Calculated properties

At the Boltzmann equation in r2SCAN+U level, Zn2NiSeO6 (No. 15) (remark: without scattering by spins) shows a ratio of the lattice thermal conductivity in r2SCAN+U at 300 K in the best direction to that in the worst of 1.5, a lattice thermal conductivity in r2SCAN+U at 300 K in the worst direction of 8.82 W/(m K) and a mean lattice thermal conductivity at 300 K by the Boltzmann equation in r2SCAN+U of 11.41 W/(m K). According to Boltzmann equation in r2SCAN+U, Ni9O14 (P-1) (remark: without scattering by spins) has a ratio of the lattice thermal conductivity in r2SCAN+U at 300 K in the best direction to that in the worst of 2.8 and a lattice thermal conductivity in r2SCAN+U at 300 K in the worst direction of 8.35 W/(m K). According to Boltzmann equation in r2SCAN+U, CaCo5O10 (No. 2) (remark: without scattering by spins) has a ratio of the lattice thermal conductivity in r2SCAN+U at 300 K in the best direction to that in the worst of 9.4, a lattice thermal conductivity in r2SCAN+U at 300 K in the worst direction of 4.26 W/(m K) and a mean lattice thermal conductivity at 300 K by the Boltzmann equation in r2SCAN+U of 27.24 W/(m K). According to Boltzmann equation in r2SCAN+U, KFePtO4 (No. 2) (remark: without scattering by spins) has a ratio of the lattice thermal conductivity in r2SCAN+U at 300 K in the best direction to that in the worst of 4.2, a lattice thermal conductivity in r2SCAN+U at 300 K in the worst direction of 2.34 W/(m K) and a mean lattice thermal conductivity at 300 K by the Boltzmann equation in r2SCAN+U of 6.57 W/(m K).